Calculated properties

We ran DFT-LDA on the (100) surface of GeSi3 (space group C2/m) (6.3 Å film, hydrogen-capped) and found that its electron affinity is 3.7 eV.

When A15 Nb3Al (space group Pm-3n) is calculated with r2SCAN+rVV10, the density of states within about 0.4 eV of the Fermi energy is 1.219 states/eV per atom.

Experimentally, the (111) surface of SrF2 (Fm-3m) has a surface energy of 0.42 J/m² (single crystal, (111) face, cleavage). We ran PW91 on the (111) surface of fluorite-type SrF2 (t_film = 16.9 Å) (remark: doubtful: it includes the strain energy of another functional's geometry) and found that its surface energy is 0.3 J/m2.

We ran HSE06@PBE on a 2D sheet of monoclinic ordered As2S1.5Se1.5 (space group Cm) (2L) (remark: doubtful) and found that its electron affinity is 4.2 eV.

When monoclinic MgPt2Al (space group P21) is calculated with WC (remark: doubtful: it includes the strain energy of another functional's geometry), the E_f is -0.9 eV per atom.

We ran GGA-PBEsol on neutral Se on the S site in trigonal ordered ZnS0.5Se0.5 (space group P3m1) (36 atoms/cell) and found that its mean outward relaxation of the nearest neighbours around the defect is 0.087 Å and its maximum change in position of a host atom is 0.090 Å.

When the (110) surface of orthorhombic MnCoPd2 (space group Pmmm) (t_film = 6.7 Å) is calculated with r²SCAN, the density of states within about 0.2 eV of the Fermi energy is 0.567 states/eV per atom, the spin polarization near E_F is -55.15 % and the largest atomic spin magnetic moment is 4.217 μ_B.

When Hf3TiN2 (space group Cc) is calculated with GGA-PBE, the density of states within about 0.4 eV of the Fermi energy is 0.467 states/eV per atom.

When AgBiO2 (space group Pmc21) is calculated with GGA-PBEsol (remark: doubtful), the harmonic average of the effective mass of holes over crystal directions is 0.789 mₑ.

We ran GGA-PBE on the (110) surface of tetragonal TiCo2Al (space group P4/mmm) (t_film = 6.2 Å) and found that its magnetization M is 0.0 μB/atom.

Experimentally, PbC2O4 (P-1) has a formation enthalpy of -1.261 eV/atom (298 K). When PbC2O4 (space group P-1) is calculated with rev-vdW-DF2, the E_f is -1.3 eV per atom.

When the (001) surface of orthorhombic Pb3SSe2 (space group Immm) (t_film = 13.0 Å) is calculated with GGA-PBE, the electron affinity is 3.7 eV.

When a neutral In vacancy in trigonal InGaAlSb3 (space group P3m1) (24-atom supercell, referenced to the pure elements) is calculated with r²SCAN (remark: doubtful), the energy of formation is 2.2 eV.

We ran GGA-PBE on rhombohedral Ti2CrWC4 (space group R-3m) (remark: doubtful: the cell and its end members may not have kept one structure) and found that its mixing energy relative to TiCrC2 and TiWC2 in the R-3m structure is 8.358 meV/atom.

We ran PBE+D3(BJ) on a N atom occupying a S lattice site (next to 3 Ti) in hexagonal TiMoS4 (space group P-6m2) (substitution level 1/16) and found that its unit-cell edge length a is 3.223 Å, its c-axis lattice parameter is 11.91 Å, its average bond length at the dopant site (3 nearest neighbors) is 1.919 Å and its ΔV/V (per-atom volumes) is 0.586 %.

We ran GGA-PBE on a neutral Sn vacancy in Si2GeSn (space group P3m1) (36-atom cell, from the pure elements) and found that its energy of formation is 1.3 eV.